Simulation summary

When holes in Heusler Ag2InLi (Fm-3m) is calculated with r²SCAN + SOC (remark: The undoped crystal's own electrons and holes change the coefficient by 10 μV/K or more up to 10²¹ per cm³ at 300 K, up to 10²¹ at 600 K and up to 10²¹ at 900 K, and the second set's often at heavier doping and lower temperature too. Those values hang on the overlap, and on giving electrons and holes the same relaxation time. r2SCAN can close a real gap), the Seebeck coefficient at 600 K and a carrier concentration of 1e+18 cm⁻³ is 0 uV/K, the Seebeck coefficient at 600 K and a carrier concentration of 1e+19 cm⁻³ is 0 uV/K, the Seebeck coefficient at 600 K and a carrier concentration of 1e+20 cm⁻³ is 0 uV/K and the Seebeck coefficient at 600 K and a carrier concentration of 1e+21 cm⁻³ is 0 uV/K. We ran HSE06 + SOC on holes in orthorhombic tin monosulfide (SnS) (Cmcm) and found that its Seebeck coefficient at 600 K and a carrier concentration of 1e+18 cm⁻³ is 667 uV/K, its Seebeck coefficient at 600 K and a carrier concentration of 1e+19 cm⁻³ is 468 uV/K, its Seebeck coefficient at 600 K and a carrier concentration of 1e+20 cm⁻³ is 270 uV/K and its Seebeck coefficient at 600 K and a carrier concentration of 1e+21 cm⁻³ is 88 uV/K. When electrons in tetragonal Ag3CuS2 (I4_1/a) is calculated with HSE06 + SOC, the Seebeck coefficient at 600 K and a carrier concentration of 1e+18 cm⁻³ is -553 uV/K, the Seebeck coefficient at 600 K and a carrier concentration of 1e+19 cm⁻³ is -360 uV/K, the Seebeck coefficient at 600 K and a carrier concentration of 1e+20 cm⁻³ is -193 uV/K and the Seebeck coefficient at 600 K and a carrier concentration of 1e+21 cm⁻³ is -59 uV/K. We ran HSE06 + SOC on electrons in tetragonal AgBa2CuF2S2 (P-4m2) and found that its Seebeck coefficient at 600 K and a carrier concentration of 1e+18 cm⁻³ is -462 uV/K, its Seebeck coefficient at 600 K and a carrier concentration of 1e+19 cm⁻³ is -268 uV/K and its Seebeck coefficient at 600 K and a carrier concentration of 1e+20 cm⁻³ is -104 uV/K. We ran r²SCAN + SOC on holes in hexagonal N7Si4SrY (P6_3mc) and found that its Seebeck coefficient at 600 K and a carrier concentration of 1e+18 cm⁻³ is 749 uV/K, its Seebeck coefficient at 600 K and a carrier concentration of 1e+19 cm⁻³ is 551 uV/K, its Seebeck coefficient at 600 K and a carrier concentration of 1e+20 cm⁻³ is 353 uV/K and its Seebeck coefficient at 600 K and a carrier concentration of 1e+21 cm⁻³ is 156 uV/K. When holes in Li8PtO6 (R-3) is calculated with r²SCAN + SOC (remark: The holes are so heavy that they may hop rather than move in bands, which the calculation assumes), the Seebeck coefficient at 600 K and a carrier concentration of 1e+18 cm⁻³ is 824 uV/K, the Seebeck coefficient at 600 K and a carrier concentration of 1e+19 cm⁻³ is 625 uV/K, the Seebeck coefficient at 600 K and a carrier concentration of 1e+20 cm⁻³ is 426 uV/K and the Seebeck coefficient at 600 K and a carrier concentration of 1e+21 cm⁻³ is 225 uV/K. We ran HSE06 + SOC on electrons in CaAgSeF (P4/nmm) and found that its Seebeck coefficient at 600 K and a carrier concentration of 1e+18 cm⁻³ is -428 uV/K, its Seebeck coefficient at 600 K and a carrier concentration of 1e+19 cm⁻³ is -237 uV/K and its Seebeck coefficient at 600 K and a carrier concentration of 1e+20 cm⁻³ is -85 uV/K. We ran HSE06 + SOC on electrons in monoclinic yttrium pentaphosphide (YP5) (P2_1/m) and found that its Seebeck coefficient at 600 K and a carrier concentration of 1e+18 cm⁻³ is -504 uV/K, its Seebeck coefficient at 600 K and a carrier concentration of 1e+19 cm⁻³ is -309 uV/K and its Seebeck coefficient at 600 K and a carrier concentration of 1e+20 cm⁻³ is -130 uV/K. When holes in tetragonal strontium bismuth tantalate (SrBi2Ta2O9) (I4/mmm) is calculated with r²SCAN + SOC, the Seebeck coefficient at 600 K and a carrier concentration of 1e+18 cm⁻³ is 813 uV/K, the Seebeck coefficient at 600 K and a carrier concentration of 1e+19 cm⁻³ is 615 uV/K, the Seebeck coefficient at 600 K and a carrier concentration of 1e+20 cm⁻³ is 416 uV/K and the Seebeck coefficient at 600 K and a carrier concentration of 1e+21 cm⁻³ is 217 uV/K. We ran HSE06 + SOC on holes in Sr2Sb (I4/mmm) and found that its Seebeck coefficient at 600 K and a carrier concentration of 1e+18 cm⁻³ is -6 uV/K, its Seebeck coefficient at 600 K and a carrier concentration of 1e+19 cm⁻³ is -5 uV/K, its Seebeck coefficient at 600 K and a carrier concentration of 1e+20 cm⁻³ is 6 uV/K and its Seebeck coefficient at 600 K and a carrier concentration of 1e+21 cm⁻³ is 32 uV/K. We ran HSE06 + SOC on electrons in orthorhombic ordered HgSe0.75S0.25 (Pmn2_1) and found that its Seebeck coefficient at 600 K and a carrier concentration of 1e+18 cm⁻³ is -81 uV/K and its Seebeck coefficient at 600 K and a carrier concentration of 1e+19 cm⁻³ is -72 uV/K. When electrons in cubic La2O7Pt2 (Fd-3m) is calculated with HSE06 + SOC, the Seebeck coefficient at 600 K and a carrier concentration of 1e+18 cm⁻³ is -631 uV/K, the Seebeck coefficient at 600 K and a carrier concentration of 1e+19 cm⁻³ is -434 uV/K, the Seebeck coefficient at 600 K and a carrier concentration of 1e+20 cm⁻³ is -241 uV/K and the Seebeck coefficient at 600 K and a carrier concentration of 1e+21 cm⁻³ is -87 uV/K. When holes in monoclinic O8SrTiV2 (C2/m) is calculated with HSE06 + SOC, the Seebeck coefficient at 600 K and a carrier concentration of 1e+18 cm⁻³ is 719 uV/K, the Seebeck coefficient at 600 K and a carrier concentration of 1e+19 cm⁻³ is 520 uV/K, the Seebeck coefficient at 600 K and a carrier concentration of 1e+20 cm⁻³ is 324 uV/K and the Seebeck coefficient at 600 K and a carrier concentration of 1e+21 cm⁻³ is 143 uV/K. When holes in orthorhombic Ba3OSn (Imma) is calculated with r²SCAN + SOC (remark: The undoped crystal's own electrons and holes change the coefficient by 10 μV/K or more up to 10¹⁹ per cm³ at 300 K, up to 10²⁰ at 600 K and up to 10²⁰ at 900 K, and the second set's often at heavier doping and lower temperature too. Those values hang on the gap, and on giving electrons and holes the same relaxation time. r2SCAN usually makes a gap too narrow. HSE06 gives these bands a gap of 0.02 eV), the Seebeck coefficient at 600 K and a carrier concentration of 1e+18 cm⁻³ is 29 uV/K, the Seebeck coefficient at 600 K and a carrier concentration of 1e+19 cm⁻³ is 51 uV/K, the Seebeck coefficient at 600 K and a carrier concentration of 1e+20 cm⁻³ is 99 uV/K and the Seebeck coefficient at 600 K and a carrier concentration of 1e+21 cm⁻³ is 69 uV/K. We ran HSE06 + SOC on electrons in C5H7O2Tl (Iba2) and found that its Seebeck coefficient at 600 K and a carrier concentration of 1e+18 cm⁻³ is -671 uV/K, its Seebeck coefficient at 600 K and a carrier concentration of 1e+19 cm⁻³ is -473 uV/K, its Seebeck coefficient at 600 K and a carrier concentration of 1e+20 cm⁻³ is -278 uV/K and its Seebeck coefficient at 600 K and a carrier concentration of 1e+21 cm⁻³ is -109 uV/K. We ran HSE06 + SOC on electrons in rhombohedral Ba3LaS6Sc (R-3c) and found that its Seebeck coefficient at 600 K and a carrier concentration of 1e+18 cm⁻³ is -709 uV/K, its Seebeck coefficient at 600 K and a carrier concentration of 1e+19 cm⁻³ is -510 uV/K, its Seebeck coefficient at 600 K and a carrier concentration of 1e+20 cm⁻³ is -311 uV/K and its Seebeck coefficient at 600 K and a carrier concentration of 1e+21 cm⁻³ is -101 uV/K.